Simulation summary

When CdZn₂Se₂Te in P3m1, #156 is calculated with SCAN+rVV10, the hole mass (harmonic mean over directions) is 0.223 m_e.